Calculated properties

formula & functional & remark & result \\
\hline
glassy Si0.27Al0.21Te0.52O1.89 & r2SCAN with HSE06's shift & a learned potential made the glass & calculated Tauc gap 3.88 eV; n (λ = 633 nm) 1.868 \\
glassy hafnium zirconium oxynitride (Hf0.63Zr0.37O1.217N0.522) & DFT-r2SCAN & a learned potential made the glass & static dielectric constant ε_0 23.1 \\
glassy Si0.59B0.23Ti0.18O1.89 & r2SCAN with HSE06's shift & a learned potential made the glass & calculated Tauc gap 5.19 eV; n (λ = 633 nm) 1.553 \\
glassy SiNH (atomic ratio Si:N:H = 74:16:10, ρ = 2.182 g/cm³) & r2SCAN+rVV10 & a learned potential made the glass & E-modulus 105 GPa; bond length (mean) 2.206 angstrom; per-atom formation energy -0.0473 eV atom⁻¹; pressure -2.6 GPa \\
glassy tin gallium indium oxide (Ga/(Sn+Ga+In) = 0.35, In/(Sn+Ga+In) = 0.07) & r2SCAN with HSE06's shift & a learned potential made the glass & n (λ = 633 nm) 2.025 \\
glassy silicon strontium tantalum oxynitride (Si0.39Sr0.39Ta0.22O1.188N0.355) & a learned potential & - & mass density (ρ) 4.691 g cm⁻³; number density 65.96 atoms/nm³; mean cationic coordination number 5.393 \\
amorphous Zr50Ta19Ti17Al14 oxide & r2SCAN+rVV10 & a learned potential made the glass & mass density (ρ) 5.575 g cm⁻³; E-modulus 129 GPa; mean cationic coordination number ⟨CN⟩ 5.98; bond length (mean) 2.042 angstrom; per-atom formation energy -3.41 eV atom⁻¹ \\
glassy Si9N (ρ = 2.456 g/cm³) & r2SCAN+rVV10 & a learned potential made the glass & E-modulus 127 GPa; mean coordination 3.88; bond length (mean) 2.258 angstrom; per-atom formation energy 0.0915 eV atom⁻¹; pressure 1.3 GPa \\
amorphous Ge35Se65 & r2SCAN with HSE06's shift & a learned potential made the glass & n (λ = 1550 nm) 2.541 \\
glassy silicon-nitrogen (76 at.% Si and 24 at.% N, ρ = 2.615 g/cm³) & r2SCAN+rVV10 & a learned potential made the glass & E-modulus 153 GPa; mean coordination 3.76; bond length (mean) 2.114 angstrom; per-atom formation energy -0.219 eV atom⁻¹; pressure 2.1 GPa \\
glassy Se0.79Ge0.11Te0.1 & r2SCAN+rVV10 & a learned potential made the glass & mass density (ρ) 4.398 g cm⁻³; E-modulus 12.6 GPa; mean coordination 2.25; bond length (mean) 2.415 angstrom; per-atom formation energy -0.00551 eV atom⁻¹ \\
amorphous As25Sb11Se64 & r2SCAN+rVV10 & a learned potential made the glass & mass density (ρ) 4.666 g cm⁻³; E-modulus 17.4 GPa; bond length (mean) 2.486 angstrom; per-atom formation energy -0.0586 eV atom⁻¹ \\
glassy AlLaOx (Al:La = 72:28) & r2SCAN+rVV10 & a learned potential made the glass & mass density (ρ) 4.288 g cm⁻³; E-modulus 119 GPa; mean cationic coordination number ⟨CN⟩ 5.23; bond length (mean) 2.080 angstrom; per-atom formation energy -3.40 eV atom⁻¹ \\
glassy Si0.67Li0.33O1.51 & r2SCAN+rVV10 & a learned potential made the glass & mass density (ρ) 2.354 g cm⁻³; E-modulus 70.5 GPa; mean cationic coordination number ⟨CN⟩ 3.91; bond length (mean) 1.737 angstrom; per-atom formation energy -2.86 eV atom⁻¹ \\
amorphous Hf80Zr20 oxynitride with 41% N & DFT-r2SCAN & a learned potential made the glass & static dielectric constant ε_0 25.0 \\
glassy hafnium yttrium oxynitride (Hf0.55Y0.45O1.041N0.49) & DFT-r2SCAN & a learned potential made the glass & static dielectric constant ε_0 19.5 \\